First-principles data

At the HSE06 hybrid DFT level, Pt6SnPb5 (space group R32) shows a theoretical band gap of 0.00 eV.